Simulation summary

## Cr1 I1 Po1 (C2/m)
r2SCAN with spin-orbit coupling in second variation results
orbital magnetic moment of the most magnetic atom (r2SCAN): 0.065 μB